Computed values

AlMe2Cl adsorbed on bare diamond(100), with symmetric dimers (2×1), not dissociated, surface concentration 0.99E14 cm-2 / r²SCAN+rVV10 (remark: partly dissociated, with a bond stretched by over 18%; at best metastable, as a reacted form is lower in r2SCAN+rVV10) / length of the shortest adsorbate-to-surface Al-C bond: 2.03 Å / length of the shortest adsorbate-to-surface Cl-C bond: 1.83 Å / largest Δr(Al–Cl) upon adsorption: 0.413 Å / largest Δr(Al–C) upon adsorption: 0.016 Å